{"formula": "Hf2NbMo3", "sg": "R-3m", "case": "+2% biaxial strain in the (0001) plane, other dimensions held", "xc": "PBEsol+D3(BJ)", "DOS within ~0.2 eV of E_F [states/eV per atom]": 0.596, "strain energy [meV per atom]": 19.90, "average in-plane normal stress (+ tensile, − compressive) [GPa]": 8.769}
{"formula": "AlCN2Ti4", "sg": "P-6m2", "xc": "AM05", "DOS within ~0.2 eV of E_F [states/eV per atom]": 0.431}